rev-vdW-DF2 run on reaction cyclo[C(CH3)(SiH3)CHCHCHCH]* → (MeCp)* + SiH3* on Sc/Si-terminated ScSi(010) (axes c < a < b) (remark: not checked against measurements; the program warned about an electronic state) finished: ΔE_rxn (species adsorbed separately) = -1.20 eV
r²SCAN+SOC + Boltzmann transport with a constant mean free path run on tetragonal Ti2Ga3 (P4/m), r2SCAN structure (remark: not checked against measurements) finished: three-axis average of the transverse orbital MR at a field-mean free path product of 100 T nm = 1.9 %, three-axis average of the transverse orbital MR at a field-mean free path product of 1000 T nm = 56 %, relative resistivity change from orbital motion in a longitudinal magnetic field, averaged over three axes at Bℓ = 100 T nm = 0.69 %, relative resistivity change from orbital motion in a longitudinal magnetic field, averaged over three axes at Bℓ = 1000 T nm = 18 %
PBE0-D3(BJ) run on gaseous BHEt2 finished: d_B-H (central atom-ligand bond) = 1.205 Å, d_B-C (central atom-ligand bond) = 1.561 Å, q(B) of the central atom, IAO = 0.22 e, atoms-in-molecules (AIM) charge of the central B atom = 1.96 e
r²SCAN with semicore states run on a-In–Ga–Zn–O with cation ratio In:Ga:Zn = 2:1:2, O atom (bonded to 1 In and 3 Zn at 2.00 to 2.09 Å), defect-free, quenched sample 3 (remark: such values missed their lab check; a learned potential made the glass) finished: ¹⁷O NMR quadrupolar coupling parameter C_Q = 1.47 MHz